DFT results

1. zincite (zinc oxide): the study of doping limits (r2SCAN, against HSE06's band edges) p-type doping limit above the valence-band top 0.03 eV, n-type doping limit below the conduction-band bottom -1.87 eV
2. Mo₂TeSe₃ in P2₁/m: the study of doping limits (r2SCAN+rVV10, against HSE06's band edges) p-type doping limit above the valence-band top -1.13 eV, n-type doping limit below the conduction-band bottom -0.96 eV
3. Rb₂MgSiTe₄ in I4̄2m: the study of doping limits (r2SCAN+rVV10, against HSE06's band edges) p-type doping limit above the valence-band top 0.19 eV, n-type doping limit below the conduction-band bottom 0.50 eV, higher doping limit 0.50 eV
4. calcium-ferrite-type CaGa₂O₄: the study of doping limits (r2SCAN, against HSE06's band edges) p-type doping limit above the valence-band top 1.24 eV, n-type doping limit below the conduction-band bottom 1.16 eV